Simulation summary

formula  case  functional  remark  absolute IR intensity A per cell (E-field perpendicular to the surface) [km/mol]
α-cristobalite SiO2(101) with 4.9 single silanols per nm²  band of the torsion of OH bonded to Si (one mode per cell) at the reacting site after the step O-HfCl3* + NH3 → O-HfCl2(NH2)* + HCl (earlier: HfCl4 binds at O-H and loses Cl as HCl), 1.6 nm² cell  r²SCAN+rVV10  not checked against measurements; the product may have lower forms  0.2
Si(111), with one OH on each top Si atom  band of the torsion of OH bonded to Si (mixed with the motion of the slab's own bonds; 5 modes per cell) at the reacting site before the step O-H* + HfCl4 → O-HfCl3* + HCl, 1.2 nm² cell  rev-vdW-DF2  not checked against measurements; an idealized termination; less sure, as it couples to atoms that were held  0.0